According to r2SCAN, Ge impurity in zirconium diboride [P6/mmm] (rich limits from the elemental reference phases or the onset of spontaneous vacancy formation, neglecting secondary compound phases) (remark: this method missed its lab check; may not be converged with the cell's size; this route is in doubt) has a Zr-rich equilibrium activation enthalpy of diffusion via V_Zr, with its most stable site as the zero of energy of 13.83 eV and an equilibrium Ea for Zr-vacancy-assisted diffusion from the ground-state site, B-rich of 5.83 eV.